{"formula": "Sr2Pd3In", "sg": "No. 166", "xc": "optB88-vdW", "remark": "without LO-TO splitting", "top optical phonon [cm⁻¹]": 201}